{"compound": "hexagonal LuCuO2", "space_group": "P6_3/mmc", "system": "-1.5% biaxial strain parallel to (10-10), zero out-of-plane strain", "method": "PBEsol", "frequency of the lowest Γ-point optical mode (negative values denote imaginary frequencies) [cm⁻¹]": 17.68, "average electronic part of the relative permittivity": 5.336, "long-wavelength refractive index n∞ averaged over polarisation directions": 2.310}